DFT results

initially bare Ge(100), with buckled dimers (p(2×2)), then modified (added O: 6.3 per nm²), recoil ejection of GeO from the surface, kick along the outward normal to the group GeO as a whole with ligands that it shared with its neighbours, which has 1 Ge-O and 1 O-Ge bonds to the surface and whose Ge is outermost, 1.28 nm² cell at 0 K, one trajectory after a recoil of 7.037 eV; r²SCAN molecular dynamics; attractive force drawing GeO back to the surface after 14.9 fs 5.22 eV/Å; attractive force drawing GeO back to the surface after 32.14 fs 3.98 eV/Å; attractive force drawing GeO back to the surface after 56.14 fs 1.28 eV/Å; attractive force drawing GeO back to the surface after 86.14 fs 0.72 eV/Å; attractive force drawing GeO back to the surface after 125.14 fs 0.42 eV/Å; attractive force drawing GeO back to the surface after 170.14 fs 0.17 eV/Å